DFT results

Within RPBE on rescaled r2SCAN geometries, C trapped at a vacancy of N in Ta4N5 (I4/m) (the lowest of the inequivalent N sites) (remark: not checked against measurements) is found to have a log10 of the vacancies per host atom needed to trap half of the C (100 °C) of -60.7, a log10 of the vacancies per host atom needed to trap half of the C (400 °C) of -33.9 and a log10 of the vacancies per host atom needed to trap half of the C (800 °C) of -21.4. Within r2SCAN+rVV10 on rescaled r2SCAN geometries, C trapped at a vacancy of Ti in RuTi (Pm-3m) (remark: not checked against measurements) is found to have a log10 of the vacancies per host atom needed to trap half of the C (100 °C) of -8.5, a log10 of the vacancies per host atom needed to trap half of the C (400 °C) of -5.1 and a log10 of the vacancies per host atom needed to trap half of the C (800 °C) of -3.6. C bound to the Zr vacancy in zirconium disilicide (ZrSi₂) (Cmcm, no. 63) was studied in DFT-r2SCAN (remark: not checked against measurements), where its log10 of the vacancies per host atom needed to trap half of the C (100 °C) equals -17.3, its log10 of the vacancies per host atom needed to trap half of the C (400 °C) equals -9.9 and its log10 of the vacancies per host atom needed to trap half of the C (800 °C) equals -6.5.